C<sub>2</sub>La<sub>2</sub>O (C2/c) | PBEsol | near-Fermi-level density of states (DOS, window half-width ≈ 0.2 eV): 0.381 states/eV per atom | Voigt–Reuss–Hill shear modulus: 28.05 GPa | E<sub>VRH</sub>: 74.88 GPa | Hill-averaged Poisson ratio: 0.335 | speed of sound (longitudinal, polycrystalline): 4.447 km/s | S-wave velocity of the polycrystalline material: 2.216 km/s